triclinic C22H16Cl4CuS18 (P-1, triclinic) | r²SCAN+rVV10 | other spins edge below the valence band top: 0.01 eV | other spins edge above the conduction band bottom: 0.01 eV